Calculated properties

Compound; System; Functional; Remark; CN_eff(Na); Maximum Na displacement from the ideal position [Å]; Mean bond distance around Ti [Å]; Smallest nearest-neighbor distance around Ti [Å]; CN_eff(Ti); Maximum Ti displacement from the ideal position [Å]
(Na, Nb) co-substituted perovskite BaTiO3 (1 Na on Ba sites and 1 Nb on Ti sites per 8 formula units); one special quasirandom structure, stress-free, space group R3m; r2SCAN+rVV10; not checked against measurements; 10.0; 0.34; 1.948; 1.837; 5.1; 0.20